ZrBeB [#194], (11-24) surface by r2SCAN meta-GGA → surface energy 2.8 J m⁻²
NaNiIO₆ [#149] by r2SCAN+U → bulk elastic modulus 70 GPa
TeO₂ [#141] by HSE06 hybrid DFT → magnetic moment per atom 0.0 Bohr magnetons per atom
TiTaN₂ [#123] by r2SCAN meta-GGA → magnetic moment per atom 0.0 Bohr magnetons per atom
CdTi2O5 [Cmcm] by r2SCAN meta-GGA → formation enthalpy -2.8 eV atom⁻¹
SiTe₂ [#14], temperature: 300 by derived from AMSET without the carriers' screening of phonons (r2SCAN's bands fitted to HSE06's, with spin-orbit coupling), and from the phonons' Boltzmann equation (r2SCAN+rVV10) → ZT_max (n-type, T = 900 K, κ_ph scaled from 300 K) 1.54
SmYbHf₂Si₈C₃N₁₁ [#1] by r2SCAN meta-GGA → atomic volume 11 Å3/atom
Bi₂Nb₃Te₅ [#217] by rev-vdW-DF2 → atomic volume 25 Å3/atom